ScP3O9 [#9], 300 K; r2SCAN meta-GGA; cutoff frequency for 50% of the phonon heat transport in 100 nm grains: 64 1/cm; cutoff frequency for 90% of the phonon heat transport in 100 nm grains: 344 1/cm
interface between Ta3Ca and amorphous SiO2; r2SCAN meta-GGA (remark: a learned potential made the glass; the effective work function missed its lab check); W_sep (unrelaxed): 1.970 J/m²